DFT results

Crystal, System, Method, Average Mo-Cl bond distance [angstrom], Average Mo-N bond distance [angstrom], Average Mo-C bond distance [angstrom], Closest approach of chlorine and hydrogen atoms in different molecules [angstrom], Closest approach of carbon and hydrogen atoms in different molecules [angstrom], Minimum intermolecular H–H distance [angstrom]
solid Mo(C5Me5)(NtBu)Cl2, "molecular crystal, space group P212121, 4 formula units per primitive cell", rev-vdW-DF2, 2.371, 1.730, 2.392, 2.78, 2.76, 2.25